Computed values

(110)-oriented SrZrO3/BaZrO3 perovskite superlattice, 1/1 cation monolayers per period, no external stress, P42/nmc phase, a ≤ b in pseudocubic notation; r2SCAN+rVV10 (remark: this method missed its lab check; functionals disagree on whether it's polar); soft-mode frequency along a: 137 cm-1; soft-mode frequency along b: 137 cm-1; soft-mode frequency along c: 29 cm-1; soft-mode share of the ionic permittivity along a: 0.21; soft-mode share of the ionic permittivity along b: 0.21; soft-mode share of the ionic permittivity along c: 0.75
amorphous In-Ga-Zn oxide (In:Ga:Zn = 1:3:6), O atom (bonded to 4 Zn at 1.93 to 2.04 Å) (the lower in coupling of 2 such), defect-free, quenched sample 6; r2SCAN with semicore states (remark: such values missed their lab check; a learned potential made the glass); quadrupole coupling C_Q of ¹⁷O: 0.88 MHz
bare Si(100), with buckled dimers (p(2×2)), one impact of a neutral 50 eV Ar atom, incident along the normal, on a line that passes 1.31 Å from Si 0.7 Å below the top and 0.90 Å from Si 1.4 Å below the top, slab at 0 K, depths below the host's highest atom, negative above it; r2SCAN molecular dynamics (remark: one trajectory, not a mean); kinetic energy of the projectile (at 0.8 fs): 50.02 eV; kinetic energy of the projectile (at 5 fs): 49.92 eV; kinetic energy of the projectile (at 9.2 fs): 49.26 eV; kinetic energy of the projectile (at 13.5 fs): 46.69 eV; kinetic energy of the projectile (at 17.9 fs): 38.37 eV; kinetic energy of the projectile (at 23.2 fs): 21.15 eV
2H-MoSe2 (space group P6_3/mmc), cobalt-on-molybdenum substitution; r2SCAN+rVV10 with HSE06 band edges (remark: this method missed its lab check); highest stable charge: 1 e; lowest stable charge: -2 e